## Q³ α-cristobalite SiO2(101) surface (4.9 SiOH nm⁻²), band of the bend of OH bonded to Si (mixed with the Si-O stretch of OH bonded to Si; bend of OH bonded to B; the highest in wavenumber of 3 such; 2 modes per cell) at the reacting site before the step B-O-H* + HfCl4 → B-O-HfCl3* + HCl (earlier: BCl3 binds at O-H and loses Cl as HCl, then H2O replaces the grafted group's Cl with OH, releasing HCl (twice)), cell area 1.6 nm²
PBEsol results
remark: not checked against measurements; rough, from few k-points
IR intensity per cell summed over both in-plane directions: 170 km/mol